Simulation summary

crystal; theory; remark; result
hexagonal BN(0001)/cubic PbS(100) interface; r²SCAN+rVV10; -; "ideal work of separation 0.371 J/m²; minimum distance across the interface d_min 3.45 Å; dipole potential step across the interface -0.249 eV"
β-PbF₂(111)/orthorhombic Y₃TaO₇(110) interface; r²SCAN+rVV10; -; "ideal work of separation 1.34 J/m²; minimum distance across the interface d_min 2.28 Å; dipole potential step across the interface -0.167 eV"
fcc Au(111)/chalcopyrite-type CuPN₂(110) interface; r²SCAN+rVV10; this method failed a lab check: work of separation; ideal work of separation 1.40 J/m²
Fm-3m Cu(110) on R3c BaB2O4(11-20); r²SCAN+rVV10; this method failed a lab check: work of separation; ideal work of separation 0.794 J/m²
hexagonal WSe₂(0001)/wurtzite-derived Zn₂PN₃(100) interface; r²SCAN+rVV10; -; "ideal work of separation 0.447 J/m²; minimum distance across the interface d_min 2.99 Å; dipole potential step across the interface -0.402 eV"
hexagonal Ru(10-11)/CsCl-type TlCl(110) interface; r²SCAN+rVV10; this method failed a lab check: work of separation; ideal work of separation 1.27 J/m²
I-42d ZnCN2(110) on P63mc CdS(11-20); r²SCAN+rVV10; -; "ideal work of separation 0.562 J/m²; minimum distance across the interface d_min 2.31 Å; dipole potential step across the interface 0.0859 eV"
cubic RbBr(100)/Ruddlesden-Popper Ba₂ZrS₄(001) interface; r²SCAN+rVV10; -; "ideal work of separation 0.556 J/m²; minimum distance across the interface d_min 3.16 Å; dipole potential step across the interface -0.761 eV"
4H-CdBr₂(0001) [4H polytype]/hexagonal MnTe(0001) interface, lattice match 2; r²SCAN+rVV10; -; "ideal work of separation 0.144 J/m²; minimum distance across the interface d_min 4.11 Å; dipole potential step across the interface 0.00242 eV"
cubic VN(100)/tetragonal Ta₂B(001) interface; r²SCAN+rVV10; -; "ideal work of separation 4.17 J/m²; minimum distance across the interface d_min 2.10 Å; contact potential difference -1.23 eV"
hexagonal MoSe₂(0001)/stannite Ag₂ZnSnS₄(001) interface; r²SCAN+rVV10; -; "ideal work of separation 0.406 J/m²; minimum distance across the interface d_min 2.72 Å; dipole potential step across the interface -0.470 eV"
Pm-3m MgAg(100) on Fm-3m CdF2(111), fit 3; r²SCAN+rVV10; this method failed a lab check: work of separation; ideal work of separation 1.85 J/m²
hexagonal Zn(0001)/cubic Ge(111) interface; r²SCAN+rVV10; this method failed a lab check: work of separation; ideal work of separation 1.35 J/m²
cubic NaBr(100)/orthorhombic CsPbBr₃(010) interface; r²SCAN+rVV10; -; "ideal work of separation 0.369 J/m²; minimum distance across the interface d_min 3.00 Å; dipole potential step across the interface -0.489 eV"
orthorhombic AuSn₄(010)/tetragonal CdZnTe₂(100) [zincblende (110)] interface; r²SCAN+rVV10; this method failed a lab check: work of separation; ideal work of separation 0.416 J/m²
δ-NbN(100)/cubic TiRu(110) interface, lattice match 3; r²SCAN+rVV10; -; "ideal work of separation 3.27 J/m²; minimum distance across the interface d_min 2.13 Å; contact potential difference -1.69 eV"